* SrSi2 (P4132), (001) surface, 6.5 Å film: r2SCAN meta-GGA surface energy σ 0.92 J/m^2
* triclinic CuV2O6 (P-1), (100) surface plane, 6.9 Å thick film: MACE-MPA-0 (machine-learned potential) surface energy σ 0.30 J/m^2
* trigonal CrPtTe2 (P-3m1), (11-20) surface plane, 8.3 Å thick film: DFT-LDA (remark: doubtful: it includes the strain energy of another functional's geometry) surface energy σ 0.63 J/m^2
* ZrSiS (P4/nmm), (100) surface, 8.8 Å film: MS2 (remark: doubtful: it includes the strain energy of another functional's geometry) surface energy σ 1.78 J/m^2
* rhombohedral HfZrCN (R3m), (11-20) surface plane, 9.7 Å thick film: DFT (PBEsol) surface energy σ 3.38 J/m^2
* C40 VSi2 (P6422), (0001) surface, 8.5 Å film: DFT (PBEsol) (remark: doubtful: it includes the strain energy of another functional's geometry) surface energy σ 2.47 J/m^2
* HfW5N6 (P-31m), (10-10) surface, 8.6 Å film: DFT (PBE) surface energy σ 2.27 J/m^2
* orthorhombic PdNiGe2 (Pmn2_1), (100) surface plane, 7.1 Å thick film: DFT (PBEsol) (remark: doubtful: it includes the strain energy of another functional's geometry) surface energy σ 1.44 J/m^2
* In2Ga2AlAs5 (R3m), (11-20) surface, 6.3 Å film: r2SCAN meta-GGA (remark: doubtful: it includes the strain energy of another functional's geometry) surface energy σ 0.68 J/m^2
* A-La2O3, (11-20) surface plane, 9.8 Å thick film: DFT (PBE) (remark: doubtful: it includes the strain energy of another functional's geometry) surface energy σ 0.96 J/m^2
* rock-salt HfN (Fm-3m), (001) surface plane, 13.6 Å thick film: r2SCAN+D3(BJ)-ATM surface energy σ 1.84 J/m^2
* orthorhombic FeAsCl (Pmn2_1), (010) surface plane, 22.9 Å thick film: DFT (PBE) (remark: doubtful: it includes the strain energy of another functional's geometry) surface energy σ 1.55 J/m^2